Calculated properties

With r2SCAN+rVV10, we obtain for the removal of one surface atom as PtCl4(g) on Pt(111) surface carrying 15.0 adsorbed chlorine atoms per nm², with no termination before adsorption (surface unit cell of 0.80 nm²) (remark: not checked against measurements; a rebuilt layer, which a real surface needn't reach; an upper bound) a removal energy (at the easiest site found, with any ligands taken from the surface) of 2.08 eV.

With HSE06//r2SCAN+rVV10, we obtain for the removal of one surface atom as PF3(g) on F adsorbed on clean InP(110), coverage 12.2 nm⁻² (surface unit cell of 1.47 nm²) (remark: not checked against measurements; a rebuilt layer, which a real surface needn't reach; an upper bound) a removal energy (at the easiest site found, with any ligands taken from the surface) of 1.16 eV.

With r2SCAN+rVV10, we obtain for the removal of one surface atom as SiBr(g) on partially Br-substituted Si(100)-(2×1):H (one H per dimer atom, 6.8 H nm⁻² exchanged for Br) (surface unit cell of 1.18 nm²) (remark: not checked against measurements; an upper bound) a removal energy (at the easiest site found, with any ligands taken from the surface) of 6.19 eV.

With RPBE//r2SCAN+rVV10, we obtain for the removal of one surface atom as NiBr2(g) on Br adsorbed on clean NiAl(110), coverage 13.0 nm⁻² (surface unit cell of 0.92 nm²) (remark: not checked against measurements; a rebuilt layer, which a real surface needn't reach; an upper bound) a removal energy (at the easiest site found, with any ligands taken from the surface) of 2.43 eV.